First-principles data

Within SevenNet-0 (machine-learned potential), TaZrSr$_2$O$_6$ (P4/mmm) is found to have a bulk modulus of 160 GPa.
SnSi5 (P3m1) was studied in PBEsol, where its lowest optical phonon at the zone centre (negative if imaginary) equals 65.95 cm⁻¹.
Ba2TiTaO6 (P4/mmm) was studied in revTPSS (remark: doubtful: it includes the strain energy of another functional's geometry), where its formation energy equals -3.09 eV per atom.
Within LDA, CuNiCo (P3m1) (+0.75% biaxial strain in the (10-10) plane) is found to have a lattice constant c of 6.071 Å, a density of 9.639 g/cm³, a mean distance to the nearest neighbour of 2.411 Å, a shortest distance from Ni to its first shell of neighbours of 2.402 Å, a longest distance from Ni to its first shell of neighbours of 2.496 Å and a strain normal to the (10-10) plane of -0.605 %.